{"formula": "SnSb3As", "sg": "Cc", "xc": "r²SCAN+rVV10", "theoretical SOC-corrected minimum direct gap [eV]": 0.63}
{"formula": "BiAcLiH", "sg": "P3m1", "xc": "r2SCAN", "energy above the hull (EAH) [meV atom⁻¹]": 0.0, "crystal binding energy relative to isolated atoms [eV atom⁻¹]": 3.37, "crystal density [g/cm3]": 8.33, "formation energy per atom including spin-orbit coupling [eV atom⁻¹]": -0.929}
{"formula": "Os2GdPrP2O2", "sg": "P4mm", "xc": "r2SCAN", "volume per atom [A^3/atom]": 16.6}
{"formula": "Ba3AlB3O9", "sg": "R-3", "xc": "r2SCAN", "electric field gradient (EFG) Vzz at barium nuclei [×10²¹ V/m²]": -12.3, "Ba quadrupolar asymmetry parameter ηQ": 0.54, "modulus of the barium nuclear quadrupole coupling e²Qq/h [MHz]": 70.1, "highest NQR transition frequency for Ba [MHz]": 36.7, "electric field gradient (EFG) Vzz at boron nuclei [×10²¹ V/m²]": 2.75, "B quadrupolar asymmetry parameter ηQ": 0.09}
{"formula": "RuRbCsO4", "sg": "P21/m", "xc": "r2SCAN", "net magnetic moment μ [Bohr magnetons per atom]": 0.00}
{"formula": "Ag3Te2Se", "sg": "Immm", "xc": "r2SCAN", "unscreened Drude plasma frequency ħω_p [eV]": 6.19, "lowest of the three principal unscreened plasma energies [eV]": 5.76, "lowest volume plasmon energy Ep [eV]": 2.59, "transparency window width above the plasmon energy [eV]": 0.53, "plasmonic FOM (−Re ε/Im ε) at 633 nm": 6.6, "percentage of solar radiation absorbed by an opaque slab [%]": 22}
{"formula": "BaAgRhF6", "sg": "P312", "xc": "r²SCAN shifted to the HSE06 gap", "absorption threshold for vertical transitions at α = 1 μm⁻¹ [eV]": 4.45, "theoretical energy difference ΔE (absorption onset minus band gap) [eV]": 0.04, "absorption threshold for vertical transitions at α = 10 μm⁻¹ [eV]": 4.98, "absorption coefficient at 589 nm from direct transitions [per μm]": 0.00, "ideal solar cell efficiency η (thickness L = 0.5 μm, direct absorption) [%]": 0.0}
{"formula": "PtRh2Zr", "sg": "P4/mmm", "xc": "r2SCAN", "L* (CIELAB colour)": 77, "a*": -4, "CIELAB b*": -7, "CIELAB chroma C*": 8}